Crystal; Space group; Functional; Result
HfGeO4; I-4m2; PET-MAD-S 1.6 (machine-learned potential); "lowest zone-centre optic mode frequency (negative when imaginary) 134.2 cm-1; κ_l,avg (300 K) 10.79 W/(m·K); phonon thermal conductivity perpendicular to the c-axis at 300 K 12.86 W/(m·K); c-axis phonon thermal conductivity κ_ph at T = 300 K 6.668 W/(m·K); average lattice thermal conductivity of the isotopically pure crystal at 300 K 10.84 W/(m·K)"
LaZnSi; P63/mmc, no. 194; HSE; lowest zone-centre optic mode frequency (negative when imaginary) 103.0 cm-1
Sc2SnP; Cmcm, no. 63; r²SCAN; lowest zone-centre optic mode frequency (negative when imaginary) 69.64 cm-1
TaReS2Se2; P3m1, no. 156; HSE06+D3(BJ); lowest zone-centre optic mode frequency (negative when imaginary) 32.22 cm-1